At the r2SCAN meta-GGA level, intermetallic Y3Pd2AgIn3 (P-62m, no. 189) shows an Y 4d electron count per atom (filled states) of 2.0, a normalized first moment of the occupied Y 4d projected density of states about EF of -2.17 eV, a Pd 4d electron count per atom (filled states) of 9.3, a normalized first moment of the occupied Pd 4d projected density of states about EF of -3.28 eV, an Ag 4d electron count per atom (filled states) of 9.7 and a normalized first moment of the occupied Ag 4d projected density of states about EF of -5.49 eV.

At the r2SCAN meta-GGA level, CaAs2O6 (P-31m, no. 162) shows an As 4s electron count per atom (filled states) of 0.7, a band center ε_4s − E_VBM of occupied As states of -9.07 eV, an As 4p electron count per atom (filled states) of 1.2, a band center ε_4p − E_VBM of occupied As states of -4.96 eV, an O 2p electron count per atom (filled states) of 5.0 and a band center ε_2p − E_VBM of occupied O states of -2.18 eV.

At the r²SCAN+U level, NH4FeBP2O8(OH) (P2_1/c, no. 14) shows a B 2p electron count per atom (filled states) of 1.1, a band center ε_2p − E_VBM of occupied B states of -6.57 eV, a P 3p electron count per atom (filled states) of 1.1, a band center ε_3p − E_VBM of occupied P states of -5.23 eV, an O 2p electron count per atom (filled states) of 5.0 and a band center ε_2p − E_VBM of occupied O states of -3.01 eV.

According to r2SCAN meta-GGA, Pt2CuSi4 (platinum copper silicide) (R-3m, no. 166) has a Pt 5d electron count per atom (filled states) of 8.9, a normalized first moment of the occupied Pt 5d projected density of states about EF of -5.23 eV, a Cu 3d electron count per atom (filled states) of 9.7, a normalized first moment of the occupied Cu 3d projected density of states about EF of -3.74 eV, a Si 3p electron count per atom (filled states) of 2.8 and a normalized first moment of the occupied Si 3p projected density of states about EF of -4.43 eV.

According to r2SCAN meta-GGA, Sc5Ni2Pd (I4/mcm) has a Sc 3d electron count per atom (filled states) of 1.8, a normalized first moment of the occupied Sc 3d projected density of states about EF of -1.80 eV, a Ni 3d electron count per atom (filled states) of 8.9, a normalized first moment of the occupied Ni 3d projected density of states about EF of -2.36 eV, a Pd 4d electron count per atom (filled states) of 9.3 and a normalized first moment of the occupied Pd 4d projected density of states about EF of -3.59 eV.

At the r2SCAN meta-GGA level, PbZrO3 (Imma) shows a Pb 6s electron count per atom (filled states) of 1.9, a band center ε_6s − E_VBM of occupied Pb states of -5.78 eV, a Pb 6p electron count per atom (filled states) of 0.9, a band center ε_6p − E_VBM of occupied Pb states of -3.23 eV, a Zr 4d electron count per atom (filled states) of 1.8 and a band center ε_4d − E_VBM of occupied Zr states of -3.45 eV.

According to r2SCAN meta-GGA, Lu2ReB6 (lutetium rhenium boride) (Pbam, no. 55) has a B 2p electron count per atom (filled states) of 2.5 and a normalized first moment of the occupied B 2p projected density of states about EF of -4.21 eV.

According to r2SCAN meta-GGA, intermetallic MnCu3 (Pmmn, no. 59) has a Mn 3d electron count per atom (filled states) of 5.6, a normalized first moment of the occupied Mn 3d projected density of states about EF of -3.17 eV, a Cu 3d electron count per atom (filled states) of 9.8 and a normalized first moment of the occupied Cu 3d projected density of states about EF of -3.21 eV.

At the r²SCAN+rVV10 level, C5H15NO6P2 (P-1) shows an O 2p electron count per atom (filled states) of 5.0, a band center ε_2p − E_VBM of occupied O states of -2.43 eV, a N 2p electron count per atom (filled states) of 3.3 and a band center ε_2p − E_VBM of occupied N states of -5.87 eV.

At the r2SCAN meta-GGA level, Ag2Al5 (R-3m) shows an Ag 4d electron count per atom (filled states) of 9.8, a normalized first moment of the occupied Ag 4d projected density of states about EF of -5.85 eV, an Al 3p electron count per atom (filled states) of 2.2 and a normalized first moment of the occupied Al 3p projected density of states about EF of -4.41 eV.

According to r2SCAN meta-GGA, RbNa2SbF6 (R3, no. 146) has a Rb 4p electron count per atom (filled states) of 6.0, a band center ε_4p − E_VBM of occupied Rb states of -8.66 eV, a Sb 5s electron count per atom (filled states) of 1.7, a band center ε_5s − E_VBM of occupied Sb states of -5.39 eV, a Sb 5p electron count per atom (filled states) of 1.2 and a band center ε_5p − E_VBM of occupied Sb states of -4.11 eV.

At the r²SCAN+rVV10 level, C19H11F3FeO4 (P-1, no. 2) shows a Fe 3d electron count per atom (filled states) of 6.8, a band center ε_3d − E_VBM of occupied Fe states of -2.17 eV, a H 1s electron count per atom (filled states) of 0.7, a band center ε_1s − E_VBM of occupied H states of -6.00 eV, a C 2p electron count per atom (filled states) of 2.6 and a band center ε_2p − E_VBM of occupied C states of -5.21 eV.

At the r2SCAN meta-GGA level, Rb2Zn3AcF12 (rubidium zinc actinium fluoride) (R-3m, no. 166) shows a Rb 4p electron count per atom (filled states) of 6.0, a normalized first moment of the occupied Rb 4p projected density of states about EF of -7.67 eV, a Zn 3d electron count per atom (filled states) of 9.8, a normalized first moment of the occupied Zn 3d projected density of states about EF of -3.72 eV, an Ac 6d electron count per atom (filled states) of 0.8 and a normalized first moment of the occupied Ac 6d projected density of states about EF of -2.93 eV.

According to r2SCAN meta-GGA, intermetallic Sr2Ni2Rh (Immm, no. 71) has a Ni 3d electron count per atom (filled states) of 9.0, a normalized first moment of the occupied Ni 3d projected density of states about EF of -1.42 eV, a Rh 4d electron count per atom (filled states) of 8.7 and a normalized first moment of the occupied Rh 4d projected density of states about EF of -2.13 eV.

According to r2SCAN meta-GGA, La5Co2Al3 (Cmcm) has a La 5d electron count per atom (filled states) of 2.3, a normalized first moment of the occupied La 5d projected density of states about EF of -1.66 eV, a La 4f electron count per atom (filled states) of 0.2, a normalized first moment of the occupied La 4f projected density of states about EF of -1.13 eV, a Co 3d electron count per atom (filled states) of 8.0 and a normalized first moment of the occupied Co 3d projected density of states about EF of -1.53 eV.

At the r2SCAN meta-GGA level, Sc2ZrSnC (P4/mmm) shows a Sn 5p electron count per atom (filled states) of 3.3, a normalized first moment of the occupied Sn 5p projected density of states about EF of -3.02 eV, a C 2p electron count per atom (filled states) of 3.4 and a normalized first moment of the occupied C 2p projected density of states about EF of -3.27 eV.

At the r2SCAN meta-GGA level, intermetallic LaCoAl (C2/m, no. 12) shows an Al 3p electron count per atom (filled states) of 2.2 and a normalized first moment of the occupied Al 3p projected density of states about EF of -2.13 eV.

At the r2SCAN meta-GGA level, Pd2Pt3Ge2 (C2/m) shows a Ge 4p electron count per atom (filled states) of 2.7 and a normalized first moment of the occupied Ge 4p projected density of states about EF of -4.94 eV.

At the r²SCAN+U level, Sr3CoPtO6 (C2/c) shows a Co 3d electron count per atom (filled states) of 7.2, a band center ε_3d − E_VBM of occupied Co states of -3.11 eV, a Pt 5d electron count per atom (filled states) of 7.6, a band center ε_5d − E_VBM of occupied Pt states of -3.91 eV, an O 2p electron count per atom (filled states) of 5.2 and a band center ε_2p − E_VBM of occupied O states of -2.87 eV.

At the r²SCAN+rVV10 level, C2H3KN10O3 (P2_1/c, no. 14) shows a K 3p electron count per atom (filled states) of 6.0, a band center ε_3p − E_VBM of occupied K states of -10.78 eV, a C 2p electron count per atom (filled states) of 2.0, a band center ε_2p − E_VBM of occupied C states of -6.21 eV, an O 2p electron count per atom (filled states) of 4.7 and a band center ε_2p − E_VBM of occupied O states of -2.93 eV.

At the r2SCAN meta-GGA level, intermetallic Rh4Zn2GaSn (P4/mmm, no. 123) shows a Rh 4d electron count per atom (filled states) of 8.6, a normalized first moment of the occupied Rh 4d projected density of states about EF of -2.71 eV, a Zn 3d electron count per atom (filled states) of 10, a normalized first moment of the occupied Zn 3d projected density of states about EF of -7.49 eV, a Ga 4s electron count per atom (filled states) of 1.2 and a normalized first moment of the occupied Ga 4s projected density of states about EF of -7.64 eV.

According to r²SCAN+U, ZrGeMoO6 (P4_2nm, no. 102) has a Mo 4d electron count per atom (filled states) of 3.7, a band center ε_4d − E_VBM of occupied Mo states of -3.72 eV, an O 2p electron count per atom (filled states) of 4.9 and a band center ε_2p − E_VBM of occupied O states of -3.73 eV.

At the r2SCAN meta-GGA level, Ni12GaSi3 (P4/mmm) shows a Si 3p electron count per atom (filled states) of 3.0 and a normalized first moment of the occupied Si 3p projected density of states about EF of -5.11 eV.

According to r²SCAN+rVV10, C32H28N2S4 (P-1) has a C 2p electron count per atom (filled states) of 2.8, a band center ε_2p − E_VBM of occupied C states of -5.11 eV, a H 1s electron count per atom (filled states) of 0.7, a band center ε_1s − E_VBM of occupied H states of -6.06 eV, a N 2p electron count per atom (filled states) of 3.5 and a band center ε_2p − E_VBM of occupied N states of -4.09 eV.